Relaxed structures from a DFT study of one N2 molecule in amorphous Hf2Si2O5N2

They can include metastable forms, forms that only their symmetry keeps from distorting, and reference structures, such as a clean host or a free molecule. Many lattices were held, and may come from another functional. Learned potentials proposed many of the starting structures, and made any amorphous part.

A cell of the film with one added N2 (20 Hf, 22 N, 50 O and 20 Si atoms), relaxed in r2SCAN+rVV10:
112
Lattice="10.6183 -0.4815 -0.1056 -0.5127 11.6139 -0.2839 -0.089 -0.2561 11.6091" pbc="T T T"
Si 7.162 9.607 -0.27
O 2.124 4.397 -0.111
O 1.232 11.385 -0.056
Hf 5.946 0.977 0.07
Hf 1.269 7.542 0.084
N 10.369 2.771 0.364
O 7.423 2.278 0.489
N 8.478 6.272 0.546
N 6.139 10.711 0.527
O 3.764 11.337 0.661
O 8.448 9.414 0.836
Si 2.905 0.653 0.92
O 4.425 3.828 0.879
Si 0.857 4.421 0.926
Si 5.473 5.072 0.987
O 0.496 9.131 1.116
O 0.402 5.967 1.23
N 7.897 6.864 1.287
O 4.333 8.797 1.382
Si 4.792 10.321 1.485
O 6.668 4.46 1.891
O 4.911 6.288 1.859
Si 7.106 2.905 1.954
O 9.13 0.222 2.068
O 2.441 7.161 2.058
Si 8.405 10.306 2.239
O 5.844 1.908 2.286
Hf 9.938 1.972 2.292
Si 4.025 7.55 2.383
N 2.697 1.211 2.495
N 1.356 4.062 2.496
Si 0.364 9.216 2.727
O 9.897 9.967 2.895
O 8.342 2.861 3.004
O 4.68 10.896 3.025
Si 2.111 2.72 3.221
O -0.35 7.784 3.219
O 7.208 9.914 3.204
Hf 1.107 6.016 3.398
N 1.716 9.866 3.477
Hf 4.615 1.362 3.751
N 0.654 2.008 3.89
N 3.598 3.161 3.985
N 4.455 7.875 3.985
O 7.79 6.635 4.24
Hf 1.459 0.135 4.261
Si 9.367 6.805 4.515
Hf 6.107 10.832 4.69
N 10.184 5.325 4.828
O 1.744 7.445 4.758
Hf 5.903 6.71 4.886
O 6.009 1.059 5.042
Hf 2.869 9.091 4.974
O 2.073 4.99 5.055
O 3.089 0.693 5.34
Si 3.449 4.117 5.362
O -0.194 11.27 5.544
O 8.368 -0.133 5.635
O 9.722 7.982 5.566
N 4.699 5.213 5.819
N 4.613 10.049 5.996
Hf 9.765 3.65 6.185
Si 9.767 0.161 6.338
O 10.135 1.713 6.398
Hf 1.415 6.439 6.506
O 3.026 3.073 6.575
N 6.159 7.648 6.647
O 1.744 9.702 6.642
Si 3.189 1.473 6.833
N 3.42 7.599 6.944
Si 4.816 8.627 6.884
Hf -0.232 9.651 7.12
O 8.115 3.672 7.172
Si 4.262 6.054 7.261
O 4.622 1.178 7.473
O 9.267 10.967 7.495
N 0.218 5.09 7.685
O 2.792 5.413 7.72
O 2.007 0.988 7.806
O 6.755 10.325 7.769
O 0.769 7.796 7.92
O 8.834 7.87 8.139
Hf 5.315 -0.394 8.402
O 4.7 9.064 8.512
O 5.22 5.862 8.575
Hf 7.001 8.486 8.661
Hf 2.472 8.967 8.681
Si 7.993 3.52 8.826
Hf 9.907 6.262 8.938
O 0.554 10.128 9.116
O 3.01 10.901 9.081
O 6.395 3.499 9.158
Hf 1.741 4.444 9.162
Hf 8.43 -0.004 9.273
N 8.837 2.149 9.393
O 8.536 4.957 9.396
Si 5.287 4.581 9.615
Hf 1.791 0.568 9.729
O 0.987 2.639 9.654
N 3.758 3.863 9.745
N 6.426 0.444 9.856
N 8.073 9.833 10.043
O 0.847 5.904 10.168
N 10.347 0.13 10.409
Si 10.165 1.831 10.4
O 2.458 8.091 10.426
O -0.427 8.047 10.603
O 6.427 8.063 10.589
Hf 10.053 9.627 10.828
O 5.748 5.198 11.074
Si 3.377 3.182 11.24
N 3.226 1.493 11.263

A cell of the film with one added N2 (20 Hf, 22 N, 50 O and 20 Si atoms), relaxed in r2SCAN+rVV10:
112
Lattice="10.6183 -0.4815 -0.1056 -0.5127 11.6139 -0.2839 -0.089 -0.2561 11.6091" pbc="T T T"
Si 7.144 9.568 -0.179
O 2.121 4.418 -0.016
O 1.231 11.476 0.014
Hf 5.873 0.949 0.059
Hf 1.288 7.582 0.175
O 7.363 2.238 0.397
N 10.377 2.804 0.401
N 6.112 10.707 0.572
O 3.729 11.323 0.734
Si 2.921 0.702 1.003
O 4.435 3.98 0.992
Si 0.838 4.465 1.002
O 8.353 9.239 0.97
Si 5.544 5.172 1.067
O 0.532 9.195 1.192
O 0.367 6.008 1.3
O 4.34 8.807 1.489
Si 4.784 10.341 1.563
Si 7.117 2.894 1.844
O 6.824 4.488 1.786
O 9.278 0.104 1.887
O 5.075 6.341 2.077
O 2.489 7.115 2.133
Hf 9.989 1.887 2.257
O 5.808 1.993 2.269
Si 8.419 10.277 2.26
Si 4.049 7.56 2.493
N 2.7 1.262 2.57
N 1.313 4.086 2.576
Si 0.375 9.252 2.802
O 8.349 2.715 2.872
O 9.879 9.96 2.99
O 4.672 10.961 3.087
Si 2.083 2.755 3.308
O -0.325 7.815 3.285
O 7.214 10.081 3.268
Hf 1.064 6.036 3.494
N 1.721 9.895 3.56
Hf 4.615 1.444 3.77
N 0.631 1.999 3.939
N 3.561 3.213 4.081
N 4.441 7.923 4.093
O 7.788 6.894 4.26
Hf 1.467 0.161 4.353
N 6.799 4.465 4.592
Si 9.361 6.906 4.581
O 1.758 7.455 4.83
Hf 6.105 10.933 4.751
N 7.613 3.79 4.941
N 10.115 5.395 4.92
Hf 5.883 6.721 4.92
O 6.012 1.166 5.067
Hf 2.864 9.124 5.065
O 1.972 4.984 5.168
O 3.095 0.743 5.405
Si 3.382 4.159 5.465
O 9.771 8.054 5.645
O -0.21 11.333 5.622
O 8.339 -0.041 5.765
N 4.606 5.281 5.897
N 4.638 10.09 6.057
Hf 9.737 3.722 6.319
Si 9.762 0.227 6.431
O 10.126 1.785 6.487
Hf 1.41 6.504 6.61
O 2.991 3.11 6.684
N 6.12 7.623 6.722
O 1.745 9.764 6.722
Si 3.187 1.507 6.904
Si 4.821 8.66 6.943
N 3.394 7.671 7.026
Hf -0.22 9.707 7.215
Si 4.258 6.131 7.338
O 8.144 3.813 7.406
O 4.629 1.219 7.526
N 0.224 5.164 7.797
O 2.791 5.49 7.829
O 6.781 10.314 7.848
O 9.788 -0.599 7.863
O 2.016 0.994 7.878
O 0.773 7.857 8.024
O 8.832 7.872 8.221
Hf 5.318 -0.375 8.431
O 5.229 5.915 8.642
O 4.704 9.098 8.573
Hf 6.995 8.488 8.729
Hf 2.484 9.004 8.773
Si 8.019 3.578 9.04
Hf 9.915 6.289 9.052
O 0.571 10.171 9.214
O 3.034 10.945 9.162
Hf 1.762 4.49 9.255
Hf 8.433 -0.002 9.367
O 6.418 3.583 9.355
N 8.838 2.156 9.483
O 1.014 2.667 9.719
Si 5.288 4.677 9.725
O 8.613 4.968 9.677
Hf 1.818 0.609 9.81
N 6.422 0.452 9.872
N 3.774 3.933 9.854
N 8.08 9.846 10.169
O 0.893 5.958 10.262
Si 10.188 1.849 10.449
N 10.37 0.153 10.452
O 2.477 8.149 10.526
O 6.403 8.06 10.633
O -0.41 8.085 10.698
Hf 10.062 9.672 10.911
O 5.71 5.374 11.159
N 3.315 1.55 11.369
Si 3.413 3.256 11.358

A cell of the film with one added N2 (20 Hf, 22 N, 50 O and 20 Si atoms), relaxed in r2SCAN+rVV10:
112
Lattice="10.6183 -0.4815 -0.1056 -0.5127 11.6139 -0.2839 -0.089 -0.2561 11.6091" pbc="T T T"
Si 7.13 9.592 -0.314
O 1.221 11.389 -0.122
Hf 5.919 0.968 0.001
Hf 1.282 7.543 0.014
N 8.285 6.542 0.189
N 10.339 2.778 0.287
O 7.396 2.27 0.415
N 6.121 10.715 0.48
O 3.742 11.338 0.606
O 4.377 3.869 0.838
O 8.385 9.338 0.812
Si 2.888 0.658 0.861
Si 0.83 4.426 0.853
Si 5.46 5.08 0.929
O 0.491 9.129 1.05
O 0.382 5.975 1.146
N 8.361 6.37 1.285
O 4.306 8.809 1.328
Si 4.771 10.33 1.435
O 6.642 4.444 1.83
O 4.958 6.326 1.8
O 9.142 0.191 1.943
Si 7.075 2.889 1.881
O 2.446 7.138 1.988
O 5.802 1.903 2.202
Hf 9.913 1.958 2.206
Si 8.387 10.294 2.169
Si 4.02 7.553 2.323
N 2.666 1.216 2.433
N 1.322 4.065 2.426
Si 0.357 9.222 2.661
O 9.883 9.965 2.826
O 8.307 2.819 2.931
O 4.657 10.903 2.975
Si 2.077 2.724 3.155
O -0.344 7.795 3.167
O 7.203 9.958 3.17
Hf 1.085 6.017 3.334
N 1.705 9.876 3.411
Hf 4.582 1.372 3.683
N 0.62 2.006 3.818
N 3.563 3.166 3.921
N 4.44 7.879 3.926
Hf 1.431 0.139 4.2
O 7.769 6.677 4.177
Si 9.351 6.814 4.447
Hf 6.091 10.87 4.638
N 10.156 5.327 4.75
O 1.741 7.444 4.69
Hf 5.883 6.711 4.821
Hf 2.857 9.1 4.908
O 5.984 1.095 4.971
O 2.041 4.985 4.997
O 3.065 0.697 5.277
Si 3.423 4.118 5.302
O 9.712 7.979 5.511
O -0.228 11.27 5.478
O 8.334 -0.087 5.62
N 4.678 5.213 5.749
N 4.609 10.055 5.934
Hf 9.768 3.654 6.115
Si 9.754 0.174 6.294
O 10.153 1.72 6.345
Hf 1.417 6.452 6.445
O 3.008 3.073 6.518
N 6.123 7.624 6.6
O 1.727 9.71 6.573
Si 3.173 1.472 6.77
Si 4.798 8.63 6.821
N 3.399 7.605 6.878
O 8.116 3.666 7.1
Hf -0.247 9.652 7.059
Si 4.264 6.065 7.194
O 4.607 1.174 7.408
O 9.258 10.966 7.443
N 0.215 5.099 7.615
O 1.993 0.981 7.744
O 2.792 5.42 7.658
O 6.745 10.3 7.723
O 0.755 7.804 7.857
O 8.812 7.859 8.09
Hf 5.3 -0.397 8.34
O 4.675 9.067 8.446
O 5.214 5.86 8.515
Hf 6.975 8.469 8.613
Hf 2.458 8.97 8.62
Si 7.988 3.504 8.753
Hf 9.902 6.256 8.873
O 2.998 10.906 9.022
O 6.39 3.5 9.084
Hf 1.736 4.442 9.09
O 0.544 10.132 9.055
Hf 8.416 -0.026 9.226
N 8.819 2.126 9.318
O 8.556 4.924 9.338
O 0.971 2.636 9.584
Si 5.279 4.576 9.551
Hf 1.779 0.571 9.669
N 3.75 3.861 9.687
N 6.413 0.433 9.792
N 8.061 9.813 10.012
O 0.857 5.911 10.094
N 10.336 0.125 10.347
Si 10.149 1.826 10.327
O 2.473 8.093 10.362
O -0.398 8.054 10.524
O 6.354 8.083 10.529
Hf 10.046 9.62 10.765
O 5.739 5.187 11.012
N 3.224 1.499 11.209
Si 3.361 3.191 11.185
O 2.006 4.135 11.424
